Simulation summary

Task: estimate the r2SCAN on r2SCAN+rVV10 geometries result for a surface Si atom (bonded to 3 N, and to O of the adsorbate; 2.1 Å below the adsorbate-free surface's top heavy atom) beside reacted O2 (split into O (on N) and O (on Si)) on amorphous Si3N4 terminated with 4.3 F and 4.3 NH per nm² (areal coverage of 0.86 per square nanometer) (remark: one small patch, and a learned potential made the glass; the surface is metastable, as it has a lower form; other products may be lower).
Answer: Si Bader charge (ground state) 3.10 e and Bader charge of Si with the core hole (hole charge included) 3.12 e

Task: estimate the r2SCAN on r2SCAN+rVV10 geometries result for a surface Si atom (bonded to 3 Ge, and to Ti of the adsorbate; level with the adsorbate-free surface's top heavy atom) beside the adsorbed product of the step Si-H* + TiCl4 → Si-TiCl3* + HCl on (2×1)-reconstructed Si0.5Ge0.5(100) with each dimer atom capped by a single H (areal coverage of 0.82 per square nanometer) (remark: one random arrangement of the alloy; the product may have lower forms).
Answer: Si Bader charge (ground state) 0.03 e and Bader charge of Si with the core hole (hole charge included) -0.72 e

Q: What does r2SCAN on r2SCAN+rVV10 geometries give for a surface Si atom (bonded to 2 Si and 4 Ti, and to O of the adsorbate; 0.1 Å below the adsorbate-free surface's top heavy atom) beside reacted SO2 (split into 2 × O (on Si and Ti) and S (on Si and Ti)) on bare, unpassivated (001) surface of the C54 polymorph of TiSi2 (areal coverage of 0.64 per square nanometer) (remark: the thin slab distorts; the surface is metastable, as it has a lower form; other products may be lower)?
A: The Si Bader charge (ground state) is 0.19 e and the Bader charge of Si with the core hole (hole charge included) is -0.41 e.

Q: What does r2SCAN on r2SCAN+rVV10 geometries give for a surface Si atom (bonded to 2 Si, and to O of the adsorbate; 0.3 Å above the adsorbate-free surface's top heavy atom) beside intact adsorbed acetic acid on clean Si(111)(2×2), adatom–rest-atom model (areal coverage of 0.65 per square nanometer) (remark: the real surface's full reconstruction is left out; at best metastable, as a reacted form is lower; a bond of the surface opens)?
A: The Si Bader charge (ground state) is 0.88 e and the Bader charge of Si with the core hole (hole charge included) is 0.26 e.